We ran r²SCAN+rVV10 on the (311) surface of spinel Y2CdSe4 (space group Fd-3m) and found that its surface energy is 0.8 J/m2.
When a (2 1 2)-oriented orthorhombic OsPtSi surface (space group Pnma, no. 62) is calculated with r²SCAN, the surface energy is 2.1 J/m2.
When the (0001) surface of SnNbS2 (space group P-3m1) is calculated with r²SCAN, the surface energy is 0.1 J/m2.
When a (1 0 0)-oriented cubic CaPdSb surface (space group F4̄3m, no. 216) is calculated with r²SCAN, the surface energy is 0.8 J/m2.
When a (2 1 0)-oriented cubic Ba₂AlTaO₆ surface (space group Fm3̄m, no. 225) is calculated with r²SCAN, the surface energy is 1.4 J/m2.
We ran r²SCAN+rVV10 on a (0 0 1)-oriented tetragonal MgZnSe₂ surface (space group P4̄m2, no. 115) and found that its surface energy is 0.1 J/m2.
We ran r²SCAN+rVV10 on a (0 0 1)-oriented tetragonal Hf₇Rh₈Hg₃Cd₂ surface (space group P4/mmm, no. 123) and found that its surface energy is 0.6 J/m2.
We ran r²SCAN+rVV10 on a (1 0 5)-oriented tetragonal PbBr surface (space group I4/mmm, no. 139) and found that its surface energy is 0.2 J/m2.